We ran r2SCAN meta-GGA on a pair made of tungsten at the hafnium position and an oxygen self-interstitial (W_Hf–Oᵢ) in ordered Hf₀.₅Zr₀.₅O₂ (Pc, monoclinic) (polar orthorhombic phase, Hf and Zr in alternate (001) planes, charge 0, at a 3-fold site of O, C1 symmetry, local vibrational mode: the highest of 2, mainly a stretch of W-O) (remark: its lab check passed, but had no case like this) and found that its Δω_harm (¹⁶O → ¹⁸O at the defect O) is -12.5 1/cm.
When Hf on Al's site in AuAl2 (Fm-3m) (rich limits set by the pure elements or spontaneous vacancies, ignoring other compounds) is calculated with PBEsol on r2SCAN geometries (remark: not checked against measurements), the solution energy of Hf under Au-rich conditions, relative to bulk Hf is 0.05 eV and the solution energy of Hf under Al-rich conditions, relative to bulk Hf is 0.73 eV.
We ran HSE06 hybrid DFT on an interstitial silver atom (Agᵢ) in 4H-carborundum (4H polytype, charge 0, spin 1/2, about Cs symmetry, nucleus: Ag with 5 C at 2.00 to 2.44 Å and 5 Si at 2.15 to 2.46 Å, part of the defect, 2.15 Å from the atom with the most spin) (remark: this charge is never the stable one) and found that its ∫(ρ↑ − ρ↓) dV over the atom's Voronoi cell is 0.016 electrons, its s-projected spin magnetization within the atom's PAW sphere is -0.001 electrons, its atomic p spin population ρp (PAW sphere) is 0.005 electrons and its d contribution to the site's PAW-sphere spin magnetisation is 0.008 electrons.
We ran RPBE//r2SCAN+rVV10 on the reaction N2H4(g) → NH2* + NH2* (dissociative adsorption; NH2 goes to the Al adatom and NH2 to the Al rest atom) at an adatom and the nearest rest atom (bare Al and bare Al) on clean AlN(0001)-(2×2) surface with Al adatoms (in-plane supercell area 1.00 nm²) (remark: not checked against measurements; an electron probably moves on adsorption; the surface has already gained unpaired spins) and found that its adsorption energy of the reactant before it reacts (negative values mean binding) is -1.06 eV.
We ran LAK on r2SCAN geometries on an O atom (bonded to 2 In and 1 Ga; to 2 In and 2 Ga without the defect; 1.68 Å from the defect) at interstitial H (charge +1; as a hydroxyl; nearest metals Ga at 2.5 Å, In at 2.7 Å, In at 2.7 Å, Ga at 2.8 Å and In at 3.1 Å) in amorphous In-Ga mixed oxide with a molar In-to-Ga ratio of 1:1 (remark: such values missed their lab check; a learned potential made the glass) and found that its nuclear quadrupole coupling constant C_Q of ¹⁷O is 3.02 MHz.
When interstitial H in amorphous Sn-Zn oxide (Sn:Zn = 1:2) (154-atom sample no. 4) is calculated with r2SCAN meta-GGA (remark: a learned potential made the glass; not checked against measurements; the RPA puts such levels lower in energy), the thermodynamic transition level (+1/-1) below EC (most favorable site per charge state, only hydride configurations at q = -1) is -1.12 eV and the trap depth below EC of the (+1/-1) level, with the energetically preferred site taken for each charge is -0.89 eV.
We ran r2SCAN with semicore states on an O atom (bonded to 1 In and 2 Ga at 1.85 to 2.16 Å) in amorphous In-Ga mixed oxide with a molar In-to-Ga ratio of 1:5 (defect-free, melt-quenched sample 6) (remark: such values missed their lab check; a learned potential made the glass) and found that its nuclear quadrupole coupling constant C_Q of ¹⁷O is 5.50 MHz.
When a Si vacancy with added 4 H near the interface of HfSiO4 on Si(001) (3.1 Å into the Si from interface 1, the upper (001) face of Si against HfSiO4) is calculated with HISS (remark: one site in one model; includes a wider rearrangement of the stack; the defect moves or rebonds away from this site; not checked against measurements), the E_bind(4 H) referenced to free atoms, positive for binding, q = 0 for both initial and final states is 10.89 eV, the energy gained on binding 4 isolated hydrogen atoms, Fermi level at the VBM of Si is 10.89 eV, the E_bind (positive = bound) referenced to 4 H atoms in vacuum, EF = (E_VBM + E_CBM)/2 of Si is 10.89 eV and the binding energy relative to 4 free H atoms (positive if bound), Fermi level at the CBM of Si is 10.89 eV.